Simulation summary

Calculations on a neutral Si vacancy (V$_{\mathrm{Si}}$) in Nb$_{5}$Si$_{3}$ in P6$_{3}$/mcm (Nb-rich environment, 32 atoms per supercell) with PBE yield a formation energy of 2.19 eV.
With MACE-MPA-0+D3(BJ) (machine-learned potential), we obtain for a neutral Se vacancy (V$_{\mathrm{Se}}$) (site 1 of 4) in Hf$_{3}$TiS$_{4}$Se$_{4}$ in P3m1 (48-atom supercell, elemental reference states) a formation energy of 3.16 eV.
With vdW-DF-cx, we obtain for a neutral S vacancy (V$_{\mathrm{S}}$) in HfSSe in P3m1 (27-atom supercell at +1% equibiaxial strain parallel to (0001), pure elements as reservoirs) (remark: doubtful: it includes the strain energy of another functional's geometry) a formation energy of 4.21 eV.
With SevenNet-0 (machine-learned potential), we obtain for a neutral N vacancy (Vac$_{\mathrm{N}}$) (next to 2 Nb and 4 V) in NbVN$_{2}$ in Pmma (32-atom supercell, elemental reference states) a formation energy of 1.53 eV.
Calculations on a neutral Ni vacancy (V$_{\mathrm{Ni}}$) in Heusler Ni$_{2}$ZnGe (32-atom supercell, elemental reference states) with LDA (remark: doubtful: it includes the strain energy of another functional's geometry) yield a formation energy of 0.49 eV.
Calculations on neutral Si on the Ge site (Si$_{\mathrm{Ge}}$) (next to 1 Ge and 3 Si) in Sn$_{3}$Ge$_{3}$Si$_{4}$ in Cm (30-atom supercell, elemental reference states) with PBEsol (remark: doubtful) yield a formation energy of 0.10 eV.
With r²SCAN, we obtain for neutral Al on the Ru site (Al$_{\mathrm{Ru}}$) in CsCl-type RuAl (Al-rich environment, 32 atoms per supercell) a formation energy of -1.40 eV.
Calculations on a neutral Ta vacancy (V$_{\mathrm{Ta}}$) (site 2 of 3) in SrTaNO$_{2}$ in C2/m (40-atom supercell, elemental reference states) with MACE-MPA-0 (machine-learned potential) yield a formation energy of 9.91 eV.
Calculations on a neutral Ru vacancy (V$_{\mathrm{Ru}}$) (site 1 of 2) in WMoRu$_{6}$ in P$\bar{6}$m2 (24-atom supercell, elemental reference states) with PBEsol yield a formation energy of 2.98 eV.
With PET-OMat-S (machine-learned potential), we obtain for a neutral B-on-N antisite in B2NP in R3m (28-atom cell, from the pure elements) a formation energy of 2.36 eV.
With LDA, we obtain for neutral Ga on the P site (Ga$_{\mathrm{P}}$) (site 1 of 2) in Ga$_{6}$P$_{2}$AsSb$_{3}$ in Pm (24-atom supercell, elemental reference states) (remark: doubtful: it includes the strain energy of another functional's geometry) a formation energy of 1.28 eV.
With PW91, we obtain for a neutral Al vacancy (V$_{\mathrm{Al}}$) in Ga$_{3}$AlO$_{6}$ in R3 (40-atom supercell, elemental reference states) (remark: doubtful: it includes the strain energy of another functional's geometry) a formation energy of 12.43 eV.
With LAK, we obtain for a neutral Sb self-interstitial (Sb$_{\mathrm{i}}$) in Al$_{4}$Sb$_{3}$P in P$\bar{4}$3m (32-atom supercell, elemental reference states) (remark: doubtful: it includes the strain energy of another functional's geometry) a formation energy of 4.12 eV.
Calculations on a neutral N vacancy (V$_{\mathrm{N}}$) (next to 3 Ga and 1 Sc) in ScGaN$_{2}$ in P3m1 (36-atom supercell, elemental reference states) with PBEsol yield a formation energy of 3.25 eV.
Calculations on a neutral Ti vacancy (Vac$_{\mathrm{Ti}}$) in VTiSi$_{2}$ in Pmmm (32-atom supercell, elemental reference states) with r²SCAN yield a formation energy of 2.18 eV.
With optB88-vdW, we obtain for a neutral Pb vacancy (V$_{\mathrm{Pb}}$) (next to 2 Se and 4 Te) in Pb$_{2}$SeTe in P$\bar{1}$ (24-atom supercell, elemental reference states) (remark: doubtful: it includes the strain energy of another functional's geometry) a formation energy of 1.73 eV.
With PBEsol, we obtain for a neutral C vacancy (V$_{\mathrm{C}}$) (next to 1 Si) in SnSiC$_{2}$ in P3m1 (32-atom supercell, elemental reference states) a formation energy of 0.76 eV.
Calculations on a neutral Te vacancy (V$_{\mathrm{Te}}$) (site 1 of 4) in orthorhombic WTe$_{2}$ (Te-rich environment, 24 atoms per supercell) with PET-OMat-S (machine-learned potential) (remark: doubtful: it includes the strain energy of another functional's geometry) yield a formation energy of 1.56 eV.
With PW91, we obtain for a neutral Zn vacancy (V$_{\mathrm{Zn}}$) (site 2 of 2) in 4H-ZnS (Zn-rich environment, 32 atoms per supercell) (remark: doubtful: it includes the strain energy of another functional's geometry) a formation energy of 4.08 eV.
Calculations on neutral Zr on the Si site (Zr$_{\mathrm{Si}}$) (site 2 of 2) in HfZrSi$_{2}$O$_{8}$ in I$\bar{4}$m2 (36-atom supercell, elemental reference states) with PBE yield a formation energy of 1.38 eV.
Calculations on neutral Ga on the Al site (Ga$_{\mathrm{Al}}$) in Ga$_{3}$AlN$_{4}$ in P$\bar{4}$3m (32-atom supercell, elemental reference states) with PBE yield a formation energy of 1.82 eV.
Calculations on neutral H in an interstitial position (H$_{\mathrm{i}}$) in CuAu-ordered GaAlN$_{2}$ (32-atom supercell, elemental reference states) with PBE (remark: doubtful: it includes the strain energy of another functional's geometry) yield a formation energy of 3.33 eV.
Calculations on a neutral Nb vacancy (V$_{\mathrm{Nb}}$) in NbO$_{2}$ in I4$_{1}$/a (Nb-rich environment, 24 atoms per supercell) with PET-OMat-S (machine-learned potential) yield a formation energy of 2.63 eV.
Calculations on neutral B in an interstitial position (B$_{\mathrm{i}}$) in BiAs in R3m (As-rich environment, 32 atoms per supercell) with r²SCAN yield a formation energy of 2.92 eV.
Calculations on a neutral In self-interstitial (In$_{\mathrm{i}}$) in InAl$_{2}$P$_{3}$ in I$\bar{4}$m2 (30-atom supercell, elemental reference states) with PET-OMAD-S (machine-learned potential) yield a formation energy of 3.47 eV.
With MACE-MPA-0 (machine-learned potential), we obtain for a neutral Cd vacancy (V$_{\mathrm{Cd}}$) (site 6 of 6) in Cd$_{3}$Se$_{2}$Te in P3m1 (36-atom supercell, elemental reference states) a formation energy of 2.35 eV.
Calculations on a neutral Mn vacancy in MnVO4 in Pmn21 (24-atom cell, from the pure elements) with PBE yield a formation energy of 3.82 eV.
With WC, we obtain for a neutral Si vacancy (V$_{\mathrm{Si}}$) (site 2 of 4) in HfTiSi$_{4}$ in P2$_{1}$/m (24-atom supercell, elemental reference states) (remark: doubtful: it includes the strain energy of another functional's geometry) a formation energy of 1.67 eV.
Calculations on a neutral Al vacancy (V$_{\mathrm{Al}}$) in Ga$_{2}$AlAs$_{3}$ in P2$_{1}$ (24-atom supercell, elemental reference states) with WC (remark: doubtful: it includes the strain energy of another functional's geometry) yield a formation energy of 3.60 eV.
With PBE, we obtain for a neutral Si vacancy (V$_{\mathrm{Si}}$) (4-fold site) in CaZn$_{2}$Si$_{2}$ in Imm2 (25-atom supercell, elemental reference states) a formation energy of 0.54 eV.
Calculations on a neutral Sn vacancy (V$_{\mathrm{Sn}}$) in SnGe$_{2}$N$_{4}$ in P2$_{1}$/m (28-atom supercell, elemental reference states) with PBE+D3 (remark: doubtful: it includes the strain energy of another functional's geometry) yield a formation energy of 6.60 eV.
Calculations on a neutral N vacancy (V$_{\mathrm{N}}$) in wurtzite InN (In-rich environment, 36 atoms per supercell) with LDA (remark: doubtful: it includes the strain energy of another functional's geometry) yield a formation energy of 1.67 eV.